Computed values

## CaScCu<sub>2</sub>Ga<sub>2</sub> [No. 164]
DFT (LDA) results
E<sub>form</sub>: -0.49 eV/atom